Calculations on Zn on Si's site in NiSi64 [R-3m] with r2SCAN, against HSE06's band edges yield a defect acceptor level above the valence band edge of 0.03 eV and a min(E$_{T}$ − E$_{V}$, E$_{C}$ − E$_{T}$) for the deepest defect level of 0.03 eV.

With r2SCAN, against HSE06's band edges, we obtain for Cd on Al's site in ScAl3N4 [Cm] a defect acceptor level above the valence band edge of 1.25 eV, a min(E$_{T}$ − E$_{V}$, E$_{C}$ − E$_{T}$) for the deepest defect level of 1.25 eV, a defect PL peak position of 3.35 eV and a classical carrier capture barrier ΔE$_{b}$ of 6.68 eV.

Calculations on sodium replacing magnesium (Na$_\text{Mg}$) in MgZn$_{2}$Se$_{3}$ [#9] with r2SCAN, against HSE06's band edges yield a defect acceptor level above the valence band edge of 0.60 eV and a min(E$_{T}$ − E$_{V}$, E$_{C}$ − E$_{T}$) for the deepest defect level of 0.60 eV.

With r2SCAN, against HSE06's band edges, we obtain for Si on S's site in Ag2CdSiTeS3 [Cm] a defect acceptor level above the valence band edge of 1.50 eV and a min(E$_{T}$ − E$_{V}$, E$_{C}$ − E$_{T}$) for the deepest defect level of 0.00 eV.

Calculations on tin replacing tellurium (Sn$_\text{Te}$) in TeSe$_{3}$O [#1] with r2SCAN+rVV10, against HSE06's band edges yield a defect acceptor level above the valence band edge of 0.97 eV and a min(E$_{T}$ − E$_{V}$, E$_{C}$ − E$_{T}$) for the deepest defect level of 0.87 eV.

With r2SCAN, against HSE06's band edges, we obtain for a magnesium-on-aluminum antisite defect (Mg$_\text{Al}$) in MgGaAlO$_{4}$ [#91] a defect acceptor level above the valence band edge of 1.58 eV and a min(E$_{T}$ − E$_{V}$, E$_{C}$ − E$_{T}$) for the deepest defect level of 1.58 eV.

Calculations on Sr on Lu's site in M'-LuTaO4 [P2/c] with r2SCAN, against HSE06's band edges yield a defect acceptor level above the valence band edge of 0.89 eV and a min(E$_{T}$ − E$_{V}$, E$_{C}$ − E$_{T}$) for the deepest defect level of 0.89 eV.

Calculations on gallium replacing titanium (Ga$_\text{Ti}$) in TiSi$_{2}$O$_{6}$ [#15] with r2SCAN, against HSE06's band edges yield a defect acceptor level above the valence band edge of 1.85 eV and a min(E$_{T}$ − E$_{V}$, E$_{C}$ − E$_{T}$) for the deepest defect level of 1.85 eV.